Simulation summary

r²SCAN+rVV10 predicts that Ac2Ni2Br (space group R-3m) has a states at the Fermi level per eV per atom of its element (Ac 6d) of 0.68, a states at the Fermi level per eV per atom of its element (Ac 5f) of 0.081, a states at the Fermi level per eV per atom of its element (Ni 3d) of 0.87 and a states at the Fermi level per eV per atom of its element (Br 4p) of 0.060.
r2SCAN meta-GGA gives NbCr4Sn (space group F-43m) a states at the Fermi level per eV per atom of its element (Nb 4d) of 0.27, a states at the Fermi level per eV per atom of its element (Cr 3d) of 0.67, a states at the Fermi level per eV per atom of its element (Sn 5s) of 0.021 and a states at the Fermi level per eV per atom of its element (Sn 5p) of 0.082.
r2SCAN meta-GGA gives copper zinc silicide (Cu12Zn3Si) (space group No. 123) a states at the Fermi level per eV per atom of its element (Cu 3d) of 0.098, a states at the Fermi level per eV per atom of its element (Zn 3d) of 0.007 and a states at the Fermi level per eV per atom of its element (Si 3p) of 0.51.
r2SCAN meta-GGA predicts that zirconium zinc antimonide (Zr5ZnSb3) (space group No. 193) has a states at the Fermi level per eV per atom of its element (Zr 4d) of 0.63, a states at the Fermi level per eV per atom of its element (Zn 3d) of 0.015, a states at the Fermi level per eV per atom of its element (Sb 5s) of 0.010 and a states at the Fermi level per eV per atom of its element (Sb 5p) of 0.074.
r2SCAN meta-GGA gives niobium tin antimonide (Nb6SnSb) (space group No. 200) a states at the Fermi level per eV per atom of its element (Nb 4d) of 1.28, a states at the Fermi level per eV per atom of its element (Sn 5s) of 0.030, a states at the Fermi level per eV per atom of its element (Sn 5p) of 0.26, a states at the Fermi level per eV per atom of its element (Sb 5s) of 0.024 and a states at the Fermi level per eV per atom of its element (Sb 5p) of 0.15.
r2SCAN meta-GGA predicts that intermetallic Tm3Ir3Ga8 (space group No. 71) has a states at the Fermi level per eV per atom of its element (Tm 5d) of 0.51, a states at the Fermi level per eV per atom of its element (Ir 5d) of 0.48, a states at the Fermi level per eV per atom of its element (Ga 4s) of 0.030 and a states at the Fermi level per eV per atom of its element (Ga 4p) of 0.29.
r2SCAN meta-GGA predicts that titanium gallium aluminum germanide (Ti4Ga2AlGe5) (space group No. 119) has a states at the Fermi level per eV per atom of its element (Ti 3d) of 1.00, a states at the Fermi level per eV per atom of its element (Ga 4s) of 0.038, a states at the Fermi level per eV per atom of its element (Ga 4p) of 0.084, a states at the Fermi level per eV per atom of its element (Al 3p) of 0.15, a states at the Fermi level per eV per atom of its element (Ge 4s) of 0.019 and a states at the Fermi level per eV per atom of its element (Ge 4p) of 0.16.
r2SCAN meta-GGA predicts that intermetallic Sr5InGa5 (space group No. 187) has a states at the Fermi level per eV per atom of its element (Sr 4d) of 0.50, a states at the Fermi level per eV per atom of its element (In 5s) of 0.011, a states at the Fermi level per eV per atom of its element (In 5p) of 1.60, a states at the Fermi level per eV per atom of its element (Ga 4s) of 0.035 and a states at the Fermi level per eV per atom of its element (Ga 4p) of 0.38.
r2SCAN meta-GGA gives intermetallic BaSrPd2Al4 (space group No. 38) a states at the Fermi level per eV per atom of its element (Ba 5d) of 0.56, a states at the Fermi level per eV per atom of its element (Sr 4d) of 0.44, a states at the Fermi level per eV per atom of its element (Pd 4d) of 0.15 and a states at the Fermi level per eV per atom of its element (Al 3p) of 0.42.
r2SCAN meta-GGA predicts that intermetallic Mn2CuGa4 (space group No. 139) has a states at the Fermi level per eV per atom of its element (Mn 3d) of 0.51, a states at the Fermi level per eV per atom of its element (Cu 3d) of 0.067, a states at the Fermi level per eV per atom of its element (Ga 4s) of 0.050 and a states at the Fermi level per eV per atom of its element (Ga 4p) of 0.21.
r2SCAN meta-GGA gives intermetallic CaScAl (space group No. 194) a states at the Fermi level per eV per atom of its element (Ca 3d) of 0.18, a states at the Fermi level per eV per atom of its element (Sc 3d) of 0.26 and a states at the Fermi level per eV per atom of its element (Al 3p) of 0.15.
r2SCAN meta-GGA predicts that intermetallic Ti4NbAl (space group No. 63) has a states at the Fermi level per eV per atom of its element (Ti 3d) of 0.40, a states at the Fermi level per eV per atom of its element (Nb 4d) of 0.34 and a states at the Fermi level per eV per atom of its element (Al 3p) of 0.17.